Relaxed structures from a DFT study of C on O's site next to Sn on In's site in In2O3 (Ia-3); on the In site with 6 O at a mean 2.18 Å

They can include metastable forms, forms that only their symmetry keeps from distorting, and reference structures, such as a clean host or a free molecule. Many lattices were held, and may come from another functional. Learned potentials proposed many of the starting structures, and made any amorphous part.

A supercell with the defect (1 C, 63 In, 95 O and 1 Sn atoms, net moment 1 μB), relaxed in HSE06:
160
Lattice="0 -10.157 -10.157 0 -10.157 10.157 -10.157 0 10.157" pbc="T T T"
In 0 -10.156 -10.155
In -2.185 -10.158 -7.612
O -0.961 -11.575 -6.439
O -1.413 -8.811 -6.036
In -2.531 -12.358 -5.09
O -1.428 -13.917 -4.118
O -3.688 -8.808 -4.114
O -4.103 -11.576 -3.721
O -1.32 -11.174 -3.713
O -0.97 -6.468 -3.745
In -0.004 -12.702 -2.898
In -2.195 -15.242 -2.543
In -2.903 -10.177 -2.535
In -2.202 -5.068 -2.54
In -0.001 -17.774 -2.193
In -5.093 -12.705 -2.186
In -0.025 -7.634 -2.22
C -1.25 -9.286 -1.496
O -3.739 -14.283 -1.423
O -6.444 -11.135 -1.419
O -0.973 -13.811 -1.349
O -4.177 -8.714 -1.31
O -0.967 -3.653 -1.344
O -1.422 -16.577 -0.97
O -3.718 -11.537 -0.936
O -1.486 -6.371 -0.935
In -0.003 -15.227 -0.004
In -2.548 -13.045 -0.01
In -7.627 -12.358 -0.004
In -5.099 -10.16 0.009
In -2.58 -7.944 -0.014
In -0.013 -5.093 -0.002
In -2.537 -2.883 0
O -1.372 -11.5 0.945
O -3.654 -16.582 0.973
O -6.506 -8.81 0.985
O -3.676 -6.421 0.987
O -1.421 -1.342 0.964
O -0.963 -18.89 1.348
O -4.108 -13.821 1.345
O -6.059 -11.584 1.349
O -0.918 -8.78 1.316
O -4.116 -3.649 1.344
O -1.348 -14.257 1.415
O -8.814 -11.134 1.417
O -3.72 -9.181 1.428
O -6.428 -6.044 1.424
O -1.35 -4.106 1.425
In -0.005 -12.705 2.195
In -5.085 -7.616 2.201
In -0.001 -2.543 2.188
In -2.884 -15.237 2.541
In -7.277 -10.163 2.542
In -2.189 -10.158 2.534
In -2.888 -5.074 2.542
In -5.081 -12.702 2.882
In -10.155 -7.613 2.887
In -5.084 -2.536 2.887
O -3.729 -11.131 3.648
O -1.342 -6.056 3.646
O -4.102 -16.655 3.74
O -1.342 -16.203 3.653
O -6.422 -14.269 3.657
O -9.184 -13.817 3.733
O -0.968 -11.575 3.72
O -8.811 -9.186 3.65
O -6.043 -8.74 3.737
O -4.11 -6.497 3.74
O -6.423 -4.104 3.662
O -3.737 -0.973 3.658
O -3.658 -13.891 4.108
O -6.495 -11.502 4.111
O -1.416 -8.812 4.086
O -8.731 -6.417 4.105
O -3.661 -3.734 4.108
In -2.538 -17.434 5.093
In -5.077 -15.238 5.08
In -0.001 -15.231 5.076
In -7.614 -13.044 5.078
In -2.539 -12.35 5.075
In -10.139 -10.156 5.084
In -5.066 -10.159 5.076
In 0 -10.157 5.077
In -7.602 -7.959 5.071
In -2.536 -7.274 5.072
In -5.077 -5.076 5.086
In 0 -5.084 5.074
In -7.614 -2.883 5.087
In -5.081 0.001 5.081
O -6.505 -16.578 6.048
O -1.421 -13.879 6.046
O -3.638 -8.817 6.045
O -6.495 -6.421 6.049
O -8.711 -11.502 6.069
O -6.048 -13.816 6.421
O -4.101 -11.58 6.42
O -9.122 -8.732 6.411
O -0.969 -6.51 6.417
O -6.052 -3.659 6.425
O -6.435 -19.349 6.501
O -3.74 -16.202 6.504
O -8.816 -14.267 6.496
O -1.343 -11.12 6.49
O -6.385 -9.188 6.5
O -3.733 -6.054 6.497
O -8.813 -4.111 6.505
In -5.091 -17.773 7.274
In -0.003 -12.693 7.272
In -5.068 -7.617 7.273
In -7.276 -15.235 7.615
In -7.926 -10.154 7.611
In -2.88 -10.155 7.618
In -7.286 -5.097 7.619
In -5.071 -12.699 7.957
O -8.82 -16.198 8.737
O -3.74 -14.255 8.739
O -6.407 -11.141 8.733
O -1.342 -9.185 8.738
O -8.835 -6.107 8.725
O -6.062 -16.643 8.814
O -9.187 -11.599 8.838
O -4.103 -8.734 8.815
O -6.055 -6.506 8.814
O -9.197 -1.417 8.811
O -8.737 -18.964 9.189
O -6.502 -13.896 9.184
O -3.655 -11.496 9.188
O -6.516 -3.751 9.187
O -8.618 -8.922 9.278
In -7.602 -12.357 10.146
Sn -10.15 -10.176 10.113
In -7.62 -17.426 10.159
In -5.082 -15.233 10.157
In -5.07 -10.156 10.159
In -2.535 -7.964 10.16
In -7.607 -7.289 10.165
In -5.08 -5.085 10.157
O -8.736 -13.862 11.139
O -8.744 -3.747 11.118
O -6.46 -8.809 11.15
O -9.19 -16.64 11.5
O -6.083 -11.577 11.506
O -8.866 -11.046 11.508
O -9.184 -6.507 11.497
O -3.722 -9.194 11.581
O -6.422 -6.051 11.579
In -5.063 -7.619 12.362
In -7.962 -15.232 12.701
In -7.27 -10.137 12.689
In -7.962 -5.08 12.692
In -10.147 -7.621 13.037
O -8.81 -9.196 13.81
O -9.185 -13.805 13.894
O -6.05 -8.73 13.9
O -6.509 -11.495 14.259
O -8.735 -6.428 14.261
In -7.618 -7.965 15.239
O -8.74 -11.503 16.203
O -9.193 -8.737 16.576
In -7.971 -10.157 17.776
